DFT results

InCdF3 in Pm-3m
functional: vdW-DF-cx
calculated smallest direct gap: 3.288 eV

Sn3GeS2Se6 in P3m1, -1.2% uniaxial strain along [1-100]
functional: HSE06+D3(BJ)
calculated smallest direct gap: 1.085 eV

Ga4SiO8 in C2/m
functional: HISS
calculated smallest direct gap: 5.799 eV

Fr2PdH6 in Fm-3m, cubic, under an applied pressure of 2 GPa
functional: hybrid DFT (HSE06)
calculated smallest direct gap: 4.253 eV

Zn2STe in P3m1, trigonal
functional: mBJ
calculated smallest direct gap: 1.683 eV

SnHfO3 in R3m, rhombohedral
functional: rSCAN
calculated smallest direct gap: 3.169 eV

SrAsH in P2_1/m, monoclinic
functional: GW (G₀W₀@r2SCAN)
calculated smallest direct gap: 1.888 eV

OsGa3 in P4_2/mnm, tetragonal
functional: DFT (r2SCAN)
calculated smallest direct gap: 1.099 eV